DFT results

Calculations on an O atom (bonded to 2 In and 1 Ga; 3.78 Å from the defect) at interstitial H (charge -1; as a hydroxyl; nearest metals In at 2.6 Å, In at 2.6 Å, Ga at 2.8 Å, Ga at 2.9 Å and In at 2.9 Å) in amorphous In-Ga oxide (In:Ga = 2:1) with r2SCAN (remark: such values missed their lab check; a learned potential made the glass; it may ionize in a larger cell; metals trap two of the electrons, and in HSE06 such forms are almost never as stable as charge +1; includes a lasting rearrangement of the glass) yield a nuclear quadrupole coupling constant C_Q of ¹⁷O of 5.12 MHz and an asymmetry parameter of the nuclear quadrupole interaction of 0.45.